First-principles data

ZnSnAs2(110) [I-42d] on Ge(110) [Fd-3m] was studied in r2SCAN+rVV10 with dielectric-dependent hybrid r2SCAN band edges (remark: not checked against measurements), where its valence-band edge of ZnSnAs2 above that of Ge equals -0.44 eV and its conduction-band edge of ZnSnAs2 above that of Ge equals -0.43 eV.
MoTe2(0001) [P6_3/mmc] on CuAlS2(101) [I-42d] was studied in r2SCAN+rVV10 with HSE06 band edges, where its valence-band edge of MoTe2 above that of CuAlS2 equals 0.56 eV and its conduction-band edge of MoTe2 above that of CuAlS2 equals -1.36 eV.
RbAgO(100) [I4/mmm] on AlInP2(100) [P-4m2] [zincblende (110)] was studied in r2SCAN+rVV10 with HSE06 band edges, where its valence-band edge of RbAgO above that of AlInP2 equals -0.67 eV and its conduction-band edge of RbAgO above that of AlInP2 equals 0.02 eV.
Within r2SCAN+rVV10 with HSE06 band edges, P4/mmm K2PdCl4(001) on Pnma CaSc2O4(001) is found to have a valence-band edge of K2PdCl4 above that of CaSc2O4 of -0.64 eV and a conduction-band edge of K2PdCl4 above that of CaSc2O4 of -2.79 eV.
Within r2SCAN+rVV10 with dielectric-dependent hybrid r2SCAN band edges, ZnGeP2(110) [I-42d] on CuAlS2(110) [I-42d] (remark: not checked against measurements) is found to have a valence-band edge of ZnGeP2 above that of CuAlS2 of 0.82 eV and a conduction-band edge of ZnGeP2 above that of CuAlS2 of -0.74 eV.
CdSe(110) [F-43m] on CdZnTe2(100) [P-4m2] [zincblende (110)], lattice match 3 was studied in r2SCAN+rVV10 with HSE06 band edges (remark: this method missed its lab check), where its valence-band edge of CdSe above that of CdZnTe2 equals -0.72 eV and its conduction-band edge of CdSe above that of CdZnTe2 equals -0.86 eV.
Within r2SCAN+rVV10 with dielectric-dependent hybrid r2SCAN band edges, ZnGeAs2(110) [I-42d] on MgSiAs2(110) [I-42d] (remark: not checked against measurements) is found to have a valence-band edge of ZnGeAs2 above that of MgSiAs2 of 0.74 eV and a conduction-band edge of ZnGeAs2 above that of MgSiAs2 of -0.26 eV.
Within r2SCAN+rVV10 with HSE06 band edges, BN(0001) [P6_3/mmc] on NbRuSb(110) [F-43m] is found to have a valence-band edge of BN above that of NbRuSb of -2.56 eV and a conduction-band edge of BN above that of NbRuSb of 1.97 eV.
Si(110) [Fd-3m] on InGaP2(112) [P-4m2] [zincblende (110)], lattice match 2 was studied in r2SCAN+rVV10 with HSE06 band edges (remark: not checked against measurements), where its valence-band edge of Si above that of InGaP2 equals 0.05 eV and its conduction-band edge of Si above that of InGaP2 equals -0.62 eV.
TlBiS2(0001) [R-3m] on Na2S(111) [Fm-3m] was studied in r2SCAN+rVV10 with HSE06 band edges, where its valence-band edge of TlBiS2 above that of Na2S equals 1.55 eV.
GdVO4(110) [I4_1/amd] on ScAlCO(01-12) [R-3m] was studied in r2SCAN+rVV10 with HSE06 band edges (remark: 4f levels left out), where its valence-band edge of GdVO4 above that of ScAlCO equals -4.01 eV and its conduction-band edge of GdVO4 above that of ScAlCO equals -0.72 eV.
P3121 AlPO4(10-10) on Fm-3m HfO2(110) was studied in r2SCAN+rVV10 with HSE06 band edges, where its valence-band edge of AlPO4 above that of HfO2 equals -2.06 eV and its conduction-band edge of AlPO4 above that of HfO2 equals 0.35 eV.